Computed values

* La2Pd2O7(211) surface in Fd-3m: r2SCAN+rVV10 work function 5.0 eV
* GaSnO2(01-18) surface in R-3m: DFT-r2SCAN work function 3.7 eV
* Ru2CrGe(110) surface in Fm-3m: DFT-r2SCAN work function 4.5 eV
* La3Rh2B2N3 in I4/mmm, (110) surface: DFT-r2SCAN work function 2.5 eV
* HfIrCu in Cmcm, (111) surface: DFT-r2SCAN work function 4.3 eV
* ReGaGe(110) surface in I4mm: DFT-r2SCAN work function 4.4 eV
* Fe3Ir13(110) surface in Amm2: DFT-r2SCAN work function 5.0 eV
* Nb2In(110) surface in I4/mmm: DFT-r2SCAN work function 4.5 eV
* Ba2Rh2Sn in C2/c, (20-1) surface: DFT-r2SCAN work function 2.6 eV
* L10 TiGa in P4/mmm, (110) surface: DFT-r2SCAN work function 4.1 eV
* Zr4AlN2(023) surface in Cmcm: DFT-r2SCAN work function 3.4 eV
* Zr5Hg3(111) surface in I4/mcm: DFT-r2SCAN work function 3.8 eV
* Co3B(121) surface in Pnma: DFT-r2SCAN work function 4.8 eV
* Nd5Ni6In11(010) surface in Cmmm, spin polarization neglected: DFT-r2SCAN work function 4.1 eV
* Hf2ZnAl3 in P63/mmc, (10-10) surface: DFT-r2SCAN work function 4.2 eV
* Nb4Au(11-20) surface in R-3m: DFT-r2SCAN work function 4.3 eV